First-principles data

compound  symmetry  system  method  remark  result
amorphous oxide with a metal composition of In:Ga:Zn = 3:2:1  -  O atom (bonded to 2 In, 1 Ga and 1 Zn; to 1 In, 1 Ga and 1 Zn without the defect; 3.91 Å from the defect) at an O vacancy holding one H (charge +1; as H on metal; the missing O was bonded to 2 In and 2 Ga; nearest metals In at 2.0 Å, Ga at 2.3 Å, In at 2.3 Å, Ga at 2.4 Å and In at 2.9 Å)  r²SCAN  such values missed their lab check; a learned potential made the glass  quadrupole coupling C_Q of ¹⁷O 2.79 MHz; field-gradient asymmetry η 0.82
monoclinic HfO2  P21/c  Ni on Hf's site, charge -1, spin 1/2, about C1 symmetry, nucleus: O with 3 Hf at 2.13 to 2.30 Å and 1 Ni at 2.22 Å, 2.22 Å from the atom with the most spin  DD-PBE0 on HSE06 geometries  the ground state is unsure  isotropic ¹⁷O hyperfine coupling a -8.00 MHz; axial ¹⁷O hyperfine coupling b (A∥ = a + 2b) 1.12 MHz; quadrupole coupling eQVzz/h of ¹⁷O -2.50 MHz; net spin on the atom (in its Voronoi cell) -0.009 electrons